Within PBEsol, L12 TiZn$_3$ is found to have an incompressibility of 115 GPa. RuCo$_2$Ni intermetallic (P3m1) was studied in MACE-MPA-0 (machine-learned potential), where its incompressibility equals 209 GPa. Hg$_2$Zn$_2$SeTe$_3$ (R3m) was studied in Stillinger-Weber (force field), where its incompressibility equals 49 GPa. the potassium cadmium zinc arsenide K$_2$CdZnAs$_2$ (P$\bar{6}$m2) was studied in PBEsol, where its incompressibility equals 31 GPa. Within LDA, the sodium zinc telluride Na$_2$Zn$_3$Te$_4$ (P$\bar{4}$3m) is found to have an incompressibility of 38 GPa. cubic PbHfO3 (Pm-3m) (at 5 GPa) was studied in SevenNet-l3i5 (machine-learned potential), where its incompressibility equals 187 GPa. When PbHfO3 (orthorhombic perovskite, Pbam) at ambient pressure is measured, the bulk modulus is 142 GPa. Within PET-MAD-S 1.6 (machine-learned potential), Mg6SeTe5 (Cm) is found to have an incompressibility of 37 GPa. SiGe (P63/mmc) was studied in optB88-vdW, where its incompressibility equals 60 GPa. Within PET-OMat-S (machine-learned potential), LiNbTeO$_6$ (R3) is found to have an incompressibility of 112 GPa. the cesium rubidium bismuth hydride Cs$_2$RbBiH$_6$ (Fm$\bar{3}$m) was studied in PET-MAD-S 1.6 (machine-learned potential), where its incompressibility equals 16 GPa. Ba$_3$SeTe$_2$ (P$\bar{6}$m2) was studied in rev-vdW-DF2, where its incompressibility equals 33 GPa. the magnesium cobalt oxide Mg$_2$Co$_3$O$_5$ (Imm2) was studied in rigid-ion Morse (force field), where its incompressibility equals 120 GPa.